Calculated properties

Calculations on SiHF3 adsorbed on Rh(100) with rev-vdW-DF2 (remark: some starts fell apart, so it may be short-lived) yield a zero-point energy change on adsorption of 0.01 eV, a net Bader charge on the adsorbate of -0.05 e, a work function change on adsorption (one adsorbate per 1.16 nm²) of -0.51 eV and a highest harmonic wavenumber of the adsorbate of 2292 cm-1.

With rev-vdW-DF2, we obtain for MoO2Br2 adspecies on the Si termination of Mo5Si3(110) a zero-point energy change on adsorption of 0.03 eV, a net Bader charge on the adsorbate of -2.43 e, a work function change on adsorption (one adsorbate per 1.01 nm²) of 0.06 eV and a highest harmonic wavenumber of the adsorbate of 658 cm-1.

With rev-vdW-DF2, we obtain for CoH(PF3)4 adsorbed on Co/Si-terminated CoSi2(110) a zero-point energy change on adsorption of 0.01 eV, a net Bader charge on the adsorbate of -0.14 e, a work function change on adsorption (one adsorbate per 1.62 nm²) of -0.07 eV and a highest harmonic wavenumber of the adsorbate of 1905 cm-1.